Formula, Space group, System, measured, Theory, Compression modulus [GPa]
TiPdGe, F-43m, -, -, DFT (PBEsol), 150
TaTiMo2, Fm-3m, -, -, DFT (PBEsol), 214
antifluorite lithium telluride, -, -, -, DFT (PBEsol), 27
rhombohedral GaScN₂, R3̄m, +0.5% biaxial strain in the (0001) plane, -, DFT (PBEsol), 212
trigonal HfTaC₂, P3̄m1, -, -, DFT-LDA, 282
rock-salt SrS, Fm-3m, at 3 GPa, SrS (Fm-3m) at ambient pressure: bulk modulus 58 GPa, DFT (PBEsol), 66
MoTi2N3, I4/mmm, -, -, DFT (r2SCAN), 313
hexagonal LiLaSi, P6₃/mmc, -, -, PET-OMAD-S (machine-learned potential), 53
rhombohedral SnPbS₂, R3̄m, -, -, PET-OMAD-S (machine-learned potential), 54
cubic Mg₇CaGe₄, P4̄3m, -, -, DFT (PBEsol), 50
B3N2P, I-4m2, -, -, DFT (PBE), 262
Si3NbN4, Pm-3m, -, -, DFT (PBEsol), 206
Heusler InPd₂Sc, Fm3̄m, -, -, DFT (PBEsol), 137
tetragonal SrBaF₄, P4/mmm, -, -, PET-OMAD-S (machine-learned potential), 64
tetragonal PbCaS₂, P4/mmm, -, -, PET-OMAD-S (machine-learned potential), 57
MoWC, Pmn21, -, -, PET-OMAD-S (machine-learned potential), 305